A surface Ni atom (bonded to 6 Al and 3 Ni, and to 2 C of the adsorbate; level with the adsorbate-free surface's top heavy atom) beside intact adsorbed thiophene on clean (110) surface of NiAl (at a coverage of 1.08/nm²) was studied in r2SCAN+rVV10, where its shortest Ni-Al bond distance equals 2.39 Å, its Ni-Al bond length (max) equals 2.72 Å, its Ni-Ni bond length (min) equals 2.71 Å, its maximum bond distance r_max(Ni–Ni) equals 2.82 Å and its nickel–carbon bond distance to the adsorbate equals 2.09 Å.